First-principles data

Calculations on an N atom (in C5H9N2, which has no bond to the surface; bonded to 3 C; one of 2 alike) of reacted 1,3-dimethylimidazol-2-ylidene (turned into C5H9N2 (with H from the slab, with no bond to the surface)) on Si0.5Ge0.5(100)-(2×1), with one H on each dimer atom (coverage 0.82 per nm²) with HSE06 ΔSCF on r²SCAN+rVV10 geometries (remark: one random arrangement of the alloy; other products may be lower; a charge-transfer final state, so the main line may lie higher) yield a BE(N 1s) relative to E_vac of the surface prior to adsorption (single-line experimental calibration) of 404.84 eV.
Calculations on the complex formation step C2H7NO + [Fe(C2H7NO)(H2O)5]³⁺ ⇌ [Fe(C2H8NO)2(OH)2(H2O)2]³⁺ + H2O in aqueous medium (ligand, in any protonation state: ethanolamine) with ωB97M-V/SMD//B3LYP-D4 with 12 explicit outer waters (remark: this method missed its lab check; the method's mean absolute error on like measurements is 1.8 log units) yield a binding constant expressed as log10 K at 25 °C of 6.0 and a ΔG° of reaction at 25 °C of -34.0 kJ mol⁻¹.
With LAK + Landauer transport, we obtain for C_i at the (131) twin boundary in TiSi2 (C54) (2.74 nm⁻² solute, setting a < b < c) (remark: the same calculation in r2SCAN missed its lab check on pure metals' clean boundaries; may not be converged) an increase in resistance-area product over the clean boundary of -0.32 fΩ m², a resistance–area product (RA) of 1.59 fΩ m², a R̄ of 50.0 % and a Landauer conductance per unit cross-sectional area of 0.3141 ×10¹⁵ S/m².
Calculations on the gas-phase dissociative electron attachment e⁻ + Te(OH) → Te + OH⁻ with PBE0-D3(BJ)//ωB97X-D3(BJ) (remark: not checked against measurements) yield a thermochemical threshold at 0 K of 1.01 eV.
Calculations on an O atom (neighbours Ga at 1.77 Å (which has 3 O), In at 2.18 Å (5 O), In at 2.21 Å (5 O); 2.66 Å from the defect) at an O vacancy (charge +2; the missing O was bonded to 1 In, 1 Ga and 2 Zn; nearest metals Ga at 2.4 Å, In at 2.5 Å, Zn at 2.5 Å, Zn at 2.8 Å and Ga at 3.2 Å) in amorphous InGaZnO4 of low density (5.53 g/cm³) with LAK on r²SCAN geometries (remark: such values missed their lab check; a learned potential made the glass) yield an electric quadrupole coupling constant C_Q of the O-17 nucleus of 6.59 MHz and an electric field gradient asymmetry parameter of 0.06.
Calculations on C diffusion in bulk bcc Nb with GGA-PBEsol (remark: the same calculation in r2SCAN missed its lab check) yield a migration barrier of the interstitial C of 1.44 eV.
Calculations on AlN (wurtzite), La content 8.33% of all cation sites, adjacent basal planes filled in turn by La (Al44La4N48 periodic cell, no epitaxial constraint, relaxed lattice) with r²SCAN yield a κ_⊥ (static, perpendicular to c, fixed strain) of 9.68 and a static dielectric constant parallel to c at constant strain, ε_∥^S of 10.99.
With HSE06 on r²SCAN geometries, we obtain for a Zn atom (bonded to 4 O; 3.96 Å from the defect) at an O vacancy holding one H (charge +1; as H on metal; the missing O was bonded to 2 In and 2 Ga; nearest metals Ga at 1.8 Å, Ga at 2.1 Å, In at 2.5 Å, In at 2.5 Å and Zn at 3.2 Å) in amorphous phase of In-Ga-Zn-O with 4:2:3 cation stoichiometry (remark: such values missed their lab check; a learned potential made the glass) a C_Q(⁶⁷Zn) of 21.4 MHz.
With HSE, we obtain for oxygen vacancy in amorphous In–Ga–O (In:Ga = 1:1) (averaged across samples) (remark: a learned potential made the glass; not checked against measurements) a long-range migration barrier from the lowest-energy site, charge state +2 of 1.44 eV.
With r²SCAN ΔSCF, we obtain for the In–Au complex (In_Si–Au_Si) in silicon (charge -2, atom: Au with 3 Si at 2.35 Å and 1 In at 2.71 Å, part of the defect) (remark: such values missed their lab check, which had only other elements; the reference defect: the ground state's spin is unsure; one k-point can split like atoms by about 0.3 eV; the frozen core may make Au's shifts too large; less sure, as charge may have moved towards the hole) an Au 4f core-level shift with respect to Au_Si in the -1 charge state of -0.63 eV and a final-state contribution to the Au 4f core-level shift relative to Au on the Si site in charge state -1 of 0.15 eV.
With r²SCAN, we obtain for RbAu3Ga2 (Pnma, orthorhombic) (structure optimized with r2SCAN, axes chosen so that a > c > b) an areal ballistic conductance for transport normal to the (111) plane of 0.267 ×10¹⁵ S/m².
Calculations on neutral Si–N hydrolysis of Si(NH2)2F-N(SiH3)2 (Si3N4 cluster model) in water (pure water, 3 explicit water molecules added, via the associative pathway) with r²SCAN-D4/SMD//B3LYP-D4 (remark: this method missed its lab check) yield a reactant-complex free energy at 25 °C, referenced to the free reactants of 16.4 kJ mol⁻¹, a G_rel of the 1st intermediate (adduct, T = 25 °C, referenced to separated reactants) of 39.0 kJ mol⁻¹, a Gibbs free energy of TS2 (3 H transfers) relative to the separated reactants at 25 °C of 45.3 kJ mol⁻¹, a Gibbs free energy of the second intermediate (adduct) relative to the separated reactants at 25 °C of -17.1 kJ mol⁻¹, a G(TS3, H transfer) − G(isolated reactants) at 25 °C of 8.7 kJ mol⁻¹ and a ΔG(INT3, adduct) vs. separated reactants at 25 °C of 8.7 kJ mol⁻¹.
With PBE0-D3(BJ)//ωB97X-D3(BJ), we obtain for the gas-phase dissociative electron attachment e⁻ + Co(allyl)(CO) → Co(CO)⁻ + allyl (remark: not checked against measurements) a thermochemical threshold at 0 K of 1.88 eV.
Calculations on the reaction Si(nPr)Cl3 → SiC3H7Cl2* + Cl* (Si(nPr)Cl3 = trichloro(propyl)silane) on bare TiN(100) (1.16 nm² cell) with optB88-vdW//r²SCAN+rVV10 (remark: not checked against measurements) yield a reaction energy with the products still adsorbed, referenced to the separated reactants of -2.52 eV.
Calculations on an isolated neutral S–Rh atom pair (vs. E_cm, classical scattering on the repulsive part of V(r), lowest state found) with scalar-relativistic Hartree-Fock (remark: not checked against measurements) yield a momentum-transfer cross section at 100 eV of 3.66 Å², a momentum-transfer cross section at 300 eV of 2.33 Å², a momentum-transfer cross section at 1000 eV of 1.22 Å² and a momentum-transfer cross section at 3000 eV of 0.589 Å².
Calculations on the elementary step CH2C(O)CHCCHCH* + * → CH2C(O)CHCCHC* + H* on Rh(111) with RPBE//rev-vdW-DF2 yield an E_a from the adsorbed reactant of 0.58 eV.
Calculations on the gas-phase reaction RhF5 → RhF4 + F with ωB97M-V//PBE0-D3(BJ) (remark: not checked against measurements) yield an enthalpy change for the reaction at 298 K of 137.2 kJ mol⁻¹.
Calculations on the band of the antisymmetric C-H stretch of CH2 bonded to C and S (mixed with the antisymmetric C-H stretch of CH3 bonded to C; one mode per cell) at the reacting site after the step OH* + EtSH → SEt* + H2O on hydroxylated monoclinic HfO2(-111) slab carrying 2.3 bridging and 2.3 terminal OH groups per square nanometer (1.3 nm² supercell) with r²SCAN+rVV10 (remark: not checked against measurements; the product may have lower forms) yield an I_IR per cell (E ⊥ surface) of 3.9 km/mol.
Calculations on the reaction Ta(N(CH3)2)5(g) + 2 SiCl4(g) + 3/2 H2(g) → TaSi2(s) + 5 HCN(g) + 5 CH4(g) + 8 HCl(g) with ωB97M-V with measured sublimation enthalpies and rev-vdW-DF2's formation energy of the solid (remark: this method missed its lab check) yield a reaction enthalpy at 298 K of 10.02 eV.
Calculations on the gas-phase reaction iPr-dad → CH3CH(CH3)NCHCHN + CH3CHCH3 (iPr-dad: 1,4-diisopropyl-1,4-diazabutadiene) with CCSD(T)//PBE0-D3(BJ) (remark: not checked against measurements) yield an enthalpy change for the reaction at 298 K of 323.4 kJ mol⁻¹.
Calculations on a free-standing (01-11) film of 6 cation layers cut from hexagonal (P-3m1) La2O3 (lattice allowed to relax in the film plane, areas evaluated as cut, nothing adsorbed, axes of the 3.9 × 3.9 × 6.1 Å cell) with r²SCAN+rVV10 (remark: not checked against measurements; the k-mesh can miss a band edge) yield an electron affinity from the bulk CBM, averaged over both surfaces of 1.08 eV.
With a collision-limit estimate on PBE0-D3(BJ), we obtain for the gas-phase reaction Pt(CO)3 → Pt(CO)2 + CO (remark: not checked against measurements) an upper-bound log10 k(p→∞) at 200 °C, with k in s⁻¹ of 6.6, an upper-bound log10 k(p→∞) at 300 °C, with k in s⁻¹ of 8.5 and an upper-bound log10 k(p→∞) at 400 °C, with k in s⁻¹ of 9.9.
With ωB97M-V//ωB97X-D3(BJ), we obtain for CuBr⁻ production from (CuBr)2(g) by electron attachment with loss of neutral CuBr (remark: not checked against measurements) a thermochemical threshold at 0 K of 0.95 eV.
With PBEsol on r²SCAN+rVV10 geometries, we obtain for SrTiO3 perovskite (biaxially strained (111) film, ε = -0.5%, space group P-1, pseudo-cubic frame with a ≤ b ≤ c) (remark: not checked against measurements; its symmetry isn't settled) a site-averaged aa component of the O Born effective charge tensor of -3.27 e, an average Born effective charge of O along the b axis of -3.28 e and a mean oxygen Born dynamical charge along c of -3.29 e.
Calculations on electron-attachment-induced OAc loss from gas-phase Rh(OAc)3 giving Rh(OAc)2⁻ with ωB97M-V//ωB97X-D3(BJ) (remark: not checked against measurements) yield a thermochemical threshold at 0 K of 1.31 eV.
With ωB97M-V/SMD//B3LYP-D4, we obtain for the wet-etch step in which aqueous HF cleaves the Ge-Ge bond of the GeH(SiH3)2-GeH3 cluster representing SiGe (reactants plus 3 explicit H2O, etchant conc. 1 M, direct non-adduct route) (remark: this method missed its lab check) a reactant-complex free energy at 25 °C, referenced to the free reactants of 28.7 kJ mol⁻¹, a Gibbs free energy of the transition state (Ge–F formation, Ge–Ge cleavage and 4 H transfers) relative to the separated reactants at 25 °C of 170.3 kJ mol⁻¹ and a ΔG of the product complex vs. separated reactants (25 °C) of 39.0 kJ mol⁻¹.
Calculations on an Y-on-Ga substitution in alpha-gallium oxide (charge state q = 0) with r²SCAN yield an Y off-centering distance d_off of 0.20 Å.
Calculations on the aqueous cleavage of the Si-Si bond of SiH2(OH)-SiH2PH2 (a cluster model of phosphorus-doped silicon) by HF2⁻ (1 M etchant, 3 more waters treated explicitly, associative channel) with ωB97M-V/SMD//B3LYP-D4 (remark: this method missed its lab check) yield an electronic energy ΔE of the prereaction complex referenced to the free reactants of -35.9 kJ mol⁻¹, a relative electronic energy of TS1 (Si–F formation and 2 H transfers, separated reactants taken as zero) of -3.6 kJ mol⁻¹, an electronic energy of the first intermediate (adduct) relative to the separated reactants of -26.7 kJ mol⁻¹, an electronic energy of the second transition state relative to the separated reactants (Si-Si breaks and H transfer) of 5.1 kJ/mol, an electronic energy of IM2 (bond cleaved, new group attached to the centre) with respect to the isolated reactants of -7.8 kJ mol⁻¹ and a relative electronic energy of TS3 (transfer of 3 H, separated reactants = 0) of -1.5 kJ mol⁻¹.
Calculations on the tetragonal (P42/nmc) phase of HfO2 doped with Gd on 6.25% of cation sites, with 1.56% of the O sites vacant for charge compensation (0% biaxial strain relative to the polar phase's (001) plane, lowest-energy orientation for this phase, one Hf30Gd2O63 SQS cell) with r²SCAN (remark: not checked against measurements; the tetragonal cell is distorted, and is tetragonal only on average) yield a smallest of the three pseudocubic lattice parameters of 5.049 Å, an intermediate pseudocubic lattice parameter of 5.106 Å and a largest pseudocubic lattice parameter of 5.267 Å.
Calculations on one added water molecule (whole or as two hydroxyls) in amorphous In-Ga-Zn oxide (In:Ga:Zn = 3:1:1) (Fermi level at the conduction band minimum, against water vapour) with HSE06 (relaxed in HSE06) (remark: a learned potential made the glass; not checked against measurements, and a related check on crystals missed; without dispersion) yield a standard deviation over sites beside voids of the formation energy (charge 0, as two hydroxyls) of 0.25 eV and a standard deviation over sites beside voids of the formation energy (charge 0, as a whole molecule) of 0.28 eV.
Calculations on the gas-phase dissociation MeOCH2CH2OMe → CH3OCH2CH2O + CH3 (parent molecule: 1,2-dimethoxyethane) with CCSD(T)//ωB97X-D3(BJ) (remark: not checked against measurements) yield a BDE at 0 K of 3.52 eV.
With PBE0-D3(BJ)//ωB97X-D3(BJ), we obtain for the gas-phase dissociation SiCl3(NMe2) → SiCl2(NMe2) + Cl (remark: not checked against measurements) a BDE at 0 K of 4.61 eV.